PBE+D3(BJ) predicts that Ta3VSe8 [P3m1, trigonal] has a net spin moment of 0.1 Bohr magnetons per atom.
r2SCAN+rVV10 predicts that alpha′-CoFe has a net spin moment of 2.4 Bohr magnetons per atom. Experimentally, it has a saturation moment per atom of 2.35 μB (CuZn type, 0 K, ordered state).